Calculated properties

Fe2Ni9Ag in P4/mmm by r²SCAN+SOC → magnetic anisotropy constant -0.16 MJ/m³, magnetic anisotropy energy -0.012 meV per magnetic atom
ZrAuAl in P-6m2 by DFT (r2SCAN) → field gradient Vzz (Au) 32.2 ×10²¹ V/m², field gradient's asymmetry (Au) 0.00
V3Cr in R-3m, #166 by r²SCAN+SOC → orbital moments (spins along c, Cr) -0.011 μB, orbital moments (spins along a, Cr) -0.013 μB
Sr8Ag2Au in C2/m, 197Au Mössbauer spectrum by DFT (r2SCAN) → quadrupole splitting (Au) 0.64 mm/s, field gradient Vzz (Au) 5.71 ×10²¹ V/m², field gradient's asymmetry (Au) 0.61
P21/m Ta2Se3(10-1) on Pnma Cd2GeAs4(001) by r²SCAN+rVV10 with HSE06 band edges (remark: this method failed a lab check: a barrier's change between two metals on one substrate) → electron barrier 0.60 eV, hole barrier 0.13 eV
tetragonal Mg2NF(001) deposited on tetragonal AlInAs2(001) [zincblende (100)] by r²SCAN+rVV10 → work of separation 1.53 J/m², shortest distance across 1.89 Å, interface dipole -1.93 eV
Ba2InTaO6 in Fm-3m, K on Ba's site, in the growth that favours it most by r²SCAN with HSE06 band edges → formation energy with Fermi level in mid gap -0.75 eV
Mn6GaC in R-3, #148 by r²SCAN+SOC → magnetic anisotropy constant 0.31 MJ/m³, magnetic anisotropy energy 0.033 meV per magnetic atom
Rb2ThF6 in P-62m, #189, La replacing Th by r²SCAN with HSE06 band edges → transition level above valence band (+1/0) 0.53 eV
LaMgCo2Ge2 in P4mm, #99 by r²SCAN+SOC → orbital moments (spins along c, La) 0.002 μB, orbital moments (spins along a, La) -0.005 μB
VAgAl in P4/nmm, #129 by DFT (r2SCAN) → energy above hull 66 meV/atom
orthorhombic perovskite barium plumbate, holes in the valence band by HSE06+SOC → highest power factor over relaxation time (300 K) 28 ×10¹⁰ W/(m K² s), highest power factor over relaxation time (600 K) 57 ×10¹⁰ W/(m K² s), highest power factor over relaxation time (900 K) 75 ×10¹⁰ W/(m K² s)